Computed values

C2NiTh2 (space group #139) was studied in r²SCAN, where its formation energy from the elements equals -0.5 eV per atom.
The (01-11) surface of Rh2Ga2Ge (space group P-3m1) was studied in PET-MAD, on a structure that it relaxed and DFT didn't, where its adsorption energy of atomic oxygen with the structure optimized and evaluated by a machine-learning potential equals 0.98 eV, its E_ads(CO) from MLIP relaxation equals -1.54 eV and its MLP-predicted Ead of O minus that of CO on the MLP-relaxed structure equals 2.52 eV.